Formula, Space group, System, Method, Result
V₁₀Mo (001), C2/m, 11.2 Å thick film, hybrid DFT (HSE06), calculated bandgap 0.00 eV
Hf₃Rh₂PdGaAl₂ (010), Amm2, 18.6 Å thick film, DFT (r2SCAN), average nearest-neighbour interatomic distance 2.636 Å; distance between the top and bottom atomic planes of the slab 17.02 Å; smallest interatomic separation 2.539 Å